Simulation summary

When SrAgAl (Pnma) is calculated with r²SCAN, the ρλ product along the least favorable axis is 38.2 ×10⁻¹⁶ Ω m².